Simulation summary

Task: estimate the r²SCAN result for C on Sb's site at the Sb core of the 90° Shockley partial in GaSb (gallium antimonide) (space group F-43m, cubic) (Burgers vector 1/6⟨112⟩, line along ⟨110⟩, glide plane (111), core structure: glide set, with the double-period reconstruction, one defect per 17.3 Å of line).
Answer: dNN(C) at the dislocation core, q = -1 2.02 Å, net atomic charge of C at the dislocation core from Löwdin population analysis, charge state -1 -0.74 e, distance of the lowest-energy site from the dislocation core centre, charge state -1 4.9 Å and excess Voronoi volume of its most stable site in the clean dislocation core, for charge state -1 -5.3 %